[HSE06 hybrid DFT] m-hafnium(IV) oxide, Al_Hf–F_i complex, charge -1, spin 1/2, about C1 symmetry, nucleus: Hf with 7 O at 2.06 to 2.36 Å and 1 F at 2.20 Å, 2.24 Å from the atom with the most spin (remark: this charge is never the stable one; the isotropic part lacks core polarization): isotropic hyperfine coupling constant of ¹⁷⁷Hf = -11.3 MHz, axial part (A∥ − A_iso)/2 of the ¹⁷⁷Hf hyperfine tensor = 0.56 MHz